Calculated properties

Formula  Case  Functional  Result
the reactant complex of the gas-phase reaction HfCpCl3 + cyclo[OSiH2OSiH2] → Hf(OSiH2OSiH2Cl)CpCl2  singlet; second reactant: a molecular model of a siloxane ring of two Si; surface modeled: silica  ωB97X-D3(BJ)  entropy change from the isolated reactants at 298 K and 1 bar -181.1 J/(mol K); additional inter-reactant Cl–Si bond distance 2.97 Å; Mayer bond order of the additional Cl–Si bond between the two reactants 0.17; sum of Hirshfeld charges on the atoms of the first reactant -0.05 e
product complex of the gas-phase reaction Ru(cyclo[CHCHCHCHN])(EtCp) + SiH(NH2)3 → RuH(cyclo[CHCHCHCHN]) + Si(NH2)3(cyclo[C(CH2CH3)CHCHCHCH])  singlet; second reactant: a molecular model of a hydride on nitride; surface modeled: silicon nitride  ωB97X-D3(BJ)  entropy change from the isolated reactants at 298 K and 1 bar -195.3 J/(mol K); sum of Hirshfeld charges on the atoms of the first reactant 0.00 e
pre-reactive complex for gas-phase ligand exchange between SiH3N(CH3)2 and AlCl3 to form SiH2ClN(CH3)2 and AlHCl2  singlet  ωB97X-D3(BJ)  entropy change from the isolated reactants at 298 K and 1 bar -180.5 J/(mol K); additional inter-reactant N–Al bond distance 1.98 Å; Mayer bond order of the additional N–Al bond between the two reactants 0.62; sum of Hirshfeld charges on the atoms of the first reactant 0.31 e
post-reaction complex for the gas-phase silyl transfer SiH3N(CH3)2 + SiH2Cl2 → SiH3SiHCl2 + HN(CH3)2  singlet  ωB97X-D3(BJ)  entropy change from the isolated reactants at 298 K and 1 bar -164.6 J/(mol K); additional inter-reactant N–Si bond distance 2.23 Å; Mayer bond order of the additional N–Si bond between the two reactants 0.41; sum of Hirshfeld charges on the atoms of the first reactant 0.08 e
pre-reactive complex for gas-phase ligand exchange between CuCl and SiH2Cl2 to form CuH and SiHCl3  singlet  ωB97X-D3(BJ)  entropy change from the isolated reactants at 298 K and 1 bar -134.3 J/(mol K); additional inter-reactant Cu–Cl bond distance 2.21 Å; Mayer bond order of the additional Cu–Cl bond between the two reactants 0.50; sum of Hirshfeld charges on the atoms of the first reactant -0.16 e
post-reaction complex of the ligand exchange PtCl2(CO)2 + Zn(C2H5)2 → Pt(C2H5)Cl(CO)2 + Zn(C2H5)Cl in the gas phase  singlet  ωB97X-D3(BJ)  entropy change from the isolated reactants at 298 K and 1 bar -174.8 J/(mol K); additional inter-reactant Cl–Zn bond distance 2.52 Å; Mayer bond order of the additional Cl–Zn bond between the two reactants 0.34; sum of Hirshfeld charges on the atoms of the first reactant -0.07 e
the reactant complex of the gas-phase ligand exchange Cu(Me-amd) + SiH2Cl2 → CuCl + SiH2ClN(C(CH3)(NCH3))(CH3)  singlet; Me-amd: N,N'-dimethylacetamidinate  ωB97X-D3(BJ)  entropy change from the isolated reactants at 298 K and 1 bar -160.0 J/(mol K); additional inter-reactant Cu–Si bond distance 2.28 Å; Mayer bond order of the additional Cu–Si bond between the two reactants 0.61; additional inter-reactant Cu–H bond distance 1.55 Å; Mayer bond order of the additional Cu–H bond between the two reactants 0.44; sum of Hirshfeld charges on the atoms of the first reactant 0.08 e
CuI···HCOOH precursor complex on the gas-phase protolysis pathway to Cu(HCOO) + HI  singlet  ωB97X-D3(BJ)  entropy change from the isolated reactants at 298 K and 1 bar -142.9 J/(mol K); sum of Hirshfeld charges on the atoms of the first reactant -0.11 e
reactant complex of the gas-phase abstraction Ni(dmap)2 + OH → Ni(CH3N(CH3)CH2CH(CH2)O)(dmap) + H2O  doublet; dmap: 1-dimethylamino-2-propoxide  ωB97X-D3(BJ)  entropy change from the isolated reactants at 298 K and 1 bar -147.8 J/(mol K); additional inter-reactant Ni–O bond distance 1.95 Å; Mayer bond order of the additional Ni–O bond between the two reactants 0.78; sum of Hirshfeld charges on the atoms of the first reactant 0.32 e; sum of atomic spin populations over the first reactant 0.76
pre-reaction complex for the gas-phase reaction MoO2Br2 + HOSiH2OSiH2OH → MoO(OSiH2OSiH2OH)(OH)Br2  singlet; second reactant: a molecular model of a pair of neighbouring silanols; surface modeled: silica  ωB97X-D3(BJ)  entropy change from the isolated reactants at 298 K and 1 bar -183.1 J/(mol K); additional inter-reactant Mo–O bond distance 2.39 Å; Mayer bond order of the additional Mo–O bond between the two reactants 0.21; sum of Hirshfeld charges on the atoms of the first reactant -0.03 e
reactant complex of the gas-phase oxidative addition MoCp2 + Si2H6 → Mo(SiH3)2Cp2  triplet  ωB97X-D3(BJ)  entropy change from the isolated reactants at 298 K and 1 bar -139.2 J/(mol K); sum of Hirshfeld charges on the atoms of the first reactant 0.03 e; sum of atomic spin populations over the first reactant 1.97
reactant complex of the gas-phase protolysis Ru(C2H5)Cp(CO)2 + HCOOH → Ru(C2H5)(HCOO)(CO)2 + CpH  singlet  ωB97X-D3(BJ)  entropy change from the isolated reactants at 298 K and 1 bar -152.6 J/(mol K); sum of Hirshfeld charges on the atoms of the first reactant 0.05 e
the product complex of the gas-phase ligand exchange Nb(CH3O)5 + AlH3 → NbH(CH3O)4 + AlH2(CH3O)  singlet  ωB97X-D3(BJ)  entropy change from the isolated reactants at 298 K and 1 bar -181.5 J/(mol K); additional inter-reactant O–Al bond distance 1.83 Å; Mayer bond order of the additional O–Al bond between the two reactants 0.67; sum of Hirshfeld charges on the atoms of the first reactant 0.18 e
reaction intermediate of RuCl2(CO)2 + H2 → RuH2Cl2(CO)2 (oxidative addition, gas phase)  singlet, with both the old and the new bonds  ωB97X-D3(BJ)  entropy change from the isolated reactants at 298 K and 1 bar -112.0 J/(mol K); sum of Hirshfeld charges on the atoms of the first reactant -0.11 e
intermediate in the gas-phase formation of CoCl(CO)3 and Al(CH2CHCH2)(CH3)2 from Co(CH2CHCH2)(CO)3 and Al(CH3)2Cl via ligand exchange  singlet, with both the old and the new bonds  ωB97X-D3(BJ)  entropy change from the isolated reactants at 298 K and 1 bar -184.9 J/(mol K); sum of Hirshfeld charges on the atoms of the first reactant 0.12 e
the product complex of the gas-phase protolysis Rh(Me-amd)(CO)2 + CH3OH → Rh(CH3O)(CO)2 + HMe-amd  singlet; HMe-amd: N,N'-dimethylacetamidine, Me-amd: N,N'-dimethylacetamidinate  ωB97X-D3(BJ)  entropy change from the isolated reactants at 298 K and 1 bar -175.9 J/(mol K); sum of Hirshfeld charges on the atoms of the first reactant 0.21 e